| formula | system | method | remark | work function change on adsorption [eV] | highest harmonic wavenumber of the adsorbate [cm-1] |
|---|---|---|---|---|---|
| TiI4 adsorbed on the CH3-precovered Al-terminated Al3Ti(110) surface (7.1 CH3/nm²) | surface cell area 1.4 nm² | rev-vdW-DF2 | the layer has a lower arrangement that the search missed; the search may have missed a lower arrangement of the layer; the layer is metastable | 0.10 | 318 |
| Al(CH3)3 adsorbed on Al-terminated γ-TiAl(110) precovered with 19.0 Ti per nm² | surface cell area 1.37 nm² | rev-vdW-DF2 | the surface itself rearranges; the layer rearranges into a lower form than its reference | -0.27 | 3014 |